When CaPRh [I41md] is calculated with MACE-MPA-0 (machine-learned potential), the softest optical mode frequency at q = 0 (negative if unstable) is 83.19 cm^-1. When Au2Pt3 [P-3m1] ((11-20) plane strained biaxially by +1%) is calculated with PBEsol, the softest optical mode frequency at q = 0 (negative if unstable) is 23.46 cm^-1.